Q: What does DFT-r2SCAN give for tetragonal AgMg2InTe4 (I-42m, tetragonal)?
A: The r2SCAN-BTE phonon thermal conductivity at 300 K, maximised over all directions is 2.89 W/(m·K).